Computed values

According to DFT (PBEsol), a Fe₃CoPdNi(010) slab (Cm, monoclinic) (3.6 Å slab) has a net moment of 1.97 μB/atom.